Calculated properties

Crystal	System	Theory	Remark	Result
bare Cu(111)	band of the bend of CH bonded to two C and Ru (the 5th highest in wavenumber of 6 such; 2 modes per cell) at the reacting site after the step RuCp2 → Ru(C5H5)* + C5H5*, 0.9 nm² cell	r²SCAN+rVV10	such values missed their lab check in r2SCAN+rVV10; the product may have lower forms	position of the band's lowest-lying mode in the harmonic approximation 877 cm⁻¹; position of the band's highest-lying mode in the harmonic approximation 892 cm⁻¹
bare β-Ga2O3(010)	band of the symmetric C-H stretch of CH3 bonded to Si (3 modes per cell) at the reacting site after the step SiMe3(NMe2) → SiMe3* + NMe2*, 1.4 nm² cell	r²SCAN+rVV10	such values missed their lab check in r2SCAN+rVV10; the product may have lower forms	position of the band's lowest-lying mode in the harmonic approximation 2964 cm⁻¹; position of the band's highest-lying mode in the harmonic approximation 3017 cm⁻¹
H-terminated Si0.5Ge0.5(100)-(2×1) (one H per dimer atom)	band of the symmetric N-C stretch of CH3 bonded to N (3 modes per cell) at the reacting site after the step Si-H* + Hf(NMe2)4 → Si-Hf(NMe2)3* + HNMe2, cell covering 1.2 square nanometres	r²SCAN+rVV10	one random arrangement of the alloy; the product may have lower forms	position of the band's lowest-lying mode in the harmonic approximation 956 cm⁻¹; position of the band's highest-lying mode in the harmonic approximation 971 cm⁻¹; vibrational wavenumber (harmonic, probing field normal to the surface) 965 cm⁻¹; harmonic wavenumber ν̃ probed by an in-plane electric field 959 cm⁻¹
α-cristobalite SiO2(101) with 4.9 single silanols per nm²	band of the Si-O stretch of OH bonded to Si (mixed with the bend of OH bonded to Si; motion of the slab's own bonds; 9 modes per cell) at the reacting site before the step O-H* + Si(nPr)(OMe)3 → O-Si(nPr)(OMe)2* + MeOH, 1.6 nm² cell	r²SCAN+rVV10	such values missed their lab check in r2SCAN+rVV10	position of the band's lowest-lying mode in the harmonic approximation 889 cm⁻¹; position of the band's highest-lying mode in the harmonic approximation 957 cm⁻¹; vibrational wavenumber (harmonic, probing field normal to the surface) 930 cm⁻¹; harmonic wavenumber ν̃ probed by an in-plane electric field 913 cm⁻¹
β-Si3N4(0001) with NH2 and NH coverages of 6.0 and 6.0 nm⁻²	band of the rock of CH3 bonded to N (the lower in wavenumber of 2 such; 2 modes per cell) at the reacting site before the step N-Hf(NH2)(NEtMe)2* + NH3 → N-Hf(NH2)2(NEtMe)* + HNEtMe (earlier: Hf(NEtMe)4 binds at N-H and loses NEtMe as HNEtMe, then NH3 replaces the grafted group's NEtMe with NH2, releasing HNEtMe), cell covering 1.5 square nanometres	r²SCAN+rVV10	such values missed their lab check in r2SCAN+rVV10	position of the band's lowest-lying mode in the harmonic approximation 1112 cm⁻¹; position of the band's highest-lying mode in the harmonic approximation 1120 cm⁻¹
hydroxylated monoclinic HfO2(-111), with 2.3 terminal OH and 2.3 bridging OH per nm²	band of the antisymmetric deformation of CH3 bonded to Al (2 modes per cell) at the reacting site after the step O-H* + AlMe3 → O-AlMe2* + CH4, 1.3 nm² cell	r²SCAN+rVV10	such values missed their lab check in r2SCAN+rVV10; the product may have lower forms	position of the band's lowest-lying mode in the harmonic approximation 1436 cm⁻¹; position of the band's highest-lying mode in the harmonic approximation 1443 cm⁻¹
otherwise H-terminated Si(110)	band of the rock of CH3 bonded to Ga (the 2nd highest in wavenumber of 3 such; 2 modes per cell) at the reacting site after the step Ga(CH3)3(g) → Ga(CH3)2* + CH3* (at two bonded surface atoms (bare Si and bare Si)), cell covering 1.3 square nanometres	r²SCAN+rVV10	the product may have lower forms	position of the band's lowest-lying mode in the harmonic approximation 690 cm⁻¹; position of the band's highest-lying mode in the harmonic approximation 694 cm⁻¹
adsorbate-free Mo(110)	band of the scissor of NH2 bonded to two Mo (2 modes per cell) at the reacting site after the step N2H4 → NH2* + NH2* (N2H4 dissociates at its N-N bond), cell covering 1.1 square nanometres	r²SCAN+rVV10	such values missed their lab check in r2SCAN+rVV10; the product may have lower forms	position of the band's lowest-lying mode in the harmonic approximation 1525 cm⁻¹; position of the band's highest-lying mode in the harmonic approximation 1535 cm⁻¹
H-terminated diamond(111) (one H per surface C atom)	band of the umbrella of CH3 bonded to N (mixed with the antisymmetric deformation of CH3 bonded to N; 6 modes per cell) at the reacting site after the step C-H* + Hf(NMe2)4 → C-Hf(NMe2)3* + HNMe2, cell covering 0.9 square nanometres	r²SCAN+rVV10	the product may have lower forms	position of the band's lowest-lying mode in the harmonic approximation 1416 cm⁻¹; position of the band's highest-lying mode in the harmonic approximation 1453 cm⁻¹
hydroxylated α-Al2O3(0001), with 15.3 bridging OH per nm²	band of the umbrella of CH3 bonded to Si (3 modes per cell) at the reacting site before the step O-SiMe3* + Al2Me6 → O-Al2Me5* + SiMe4 (earlier: SiMe3(NMe2) binds at O-H and loses NMe2 as HNMe2), 1.4 nm² cell	r²SCAN+rVV10	such values missed their lab check in r2SCAN+rVV10	position of the band's lowest-lying mode in the harmonic approximation 1237 cm⁻¹; position of the band's highest-lying mode in the harmonic approximation 1257 cm⁻¹; vibrational wavenumber (harmonic, probing field normal to the surface) 1255 cm⁻¹; harmonic wavenumber ν̃ probed by an in-plane electric field 1242 cm⁻¹
hydroxylated (001)-oriented monoclinic ZrO2 surface with 7.5 × 10¹⁴ bridging OH/cm²	band of the bend of OH bonded to two Zr (the 2nd highest in wavenumber of 3 such; 3 modes per cell) at the reacting site before the step O-H* + MoO2Cl2 → O-MoO2Cl* + HCl, cell covering 1.1 square nanometres	r²SCAN+rVV10	such values missed their lab check in r2SCAN+rVV10	position of the band's lowest-lying mode in the harmonic approximation 693 cm⁻¹; position of the band's highest-lying mode in the harmonic approximation 705 cm⁻¹
adsorbate-free W(110)	band of the twist of CH2 bonded to C and Ru (mixed with the rock of CH2 bonded to C and Ru; 2 modes per cell) at the reacting site after the step Ru(dmbd)(CO)3 → Ru(dmbd)(CO)2* + CO* (dmbd = 2,3-dimethylbutadiene), cell covering 1.1 square nanometres	r²SCAN+rVV10	such values missed their lab check in r2SCAN+rVV10; the product may have lower forms	position of the band's lowest-lying mode in the harmonic approximation 758 cm⁻¹; position of the band's highest-lying mode in the harmonic approximation 780 cm⁻¹